Calculated properties

formula; space group; system; functional; remark; result
Nb2Pd3Se8; Pbam; at 1.5 GPa; PBE; doubtful; mh* (harmonic average over directions) 0.646 m_e
ordered LaI1.5Br1.5; P-6; -3% biaxial strain in the (11-20) plane, other dimensions held; PBEsol; -; "mh* (harmonic average over directions) 0.599 m_e; energy difference ΔE with respect to the unstrained lattice 15.51 meV/atom; ⟨σ∥⟩ (tension positive) -2.592 GPa"
ScNbO4; P-4m2; on the lattice of YNbO4; PBEsol; doubtful; mh* (harmonic average over directions) 1.671 m_e
Ba5As3H; P63/mcm; on the lattice of Sr5As3H; PBEsol; -; mh* (harmonic average over directions) 0.152 m_e
α-NaAlO2; R-3m; -1.2% biaxial strain in the (0001) plane; PBE+D3; doubtful; mh* (harmonic average over directions) 1.032 m_e
ordered In0.75Ga0.25Te0.5Se0.5; -; nanosheet, +2% uniaxial strain in its plane, at right angles to a shortest lattice vector; PBE; -; mh* (harmonic average over directions) 0.236 m_e
VTaO5; P21/m; at 1.5 GPa; r2SCAN; -; mh* (harmonic average over directions) 2.439 m_e
anatase HfO2; I41/amd; -; LDA (VWN); doubtful; mh* (harmonic average over directions) 1.054 m_e